DFT results

Crystal & Space group & Functional & Bulk modulus B [GPa] \\
\hline
MgHfPd2 & Fm-3m & DFT-PBEsol & 144 \\
orthorhombic GaAgAu4 & Cmmm & DFT-r2SCAN & 131 \\